First-principles data

Si,Ti co-doped antipolar orthorhombic Pbca ZrO2 with 3.12% Si and 3.12% Ti on the cation sites, σ = 0, single SQS configuration, Zr30SiTiO64 / r2SCAN+rVV10 (remark: not checked against measurements; the polar phase is strongly distorted) / relative energy with respect to the ferroelectric Pca2_1 phase: 5.2 meV per formula unit